Computed values

1. tetragonal BiMnCrO6 (space group P42nm, No. 102): HSE06 hybrid DFT calculated smallest direct gap 1.28 eV, calculated band gap in the presence of spin-orbit coupling 1.30 eV
2. rhombohedral Ra4Mn3AmO12 (space group R-3m, No. 166): r2SCAN+U shifted to the HSE06 gap n_o(589 nm) 2.31, index of refraction along c at a wavelength of 589 nm 2.41
3. tetragonal CaY2Sn2 (space group P4/mbm, No. 127): r2SCAN meta-GGA ρ × λ (worst axis) 46.2 ×10⁻¹⁶ Ω m²
4. monoclinic MnNbO4 (space group C2/m, No. 12): r2SCAN+U shifted to the HSE06 gap calculated onset energy in excess of the band gap E_g 0.45 eV, E_onset (direct absorption, α = 10/μm) 2.55 eV, absorption coefficient at 589 nm from direct transitions 0.00 per μm, ideal solar cell efficiency for a 0.5 μm thick absorber with direct absorption only 8.5 %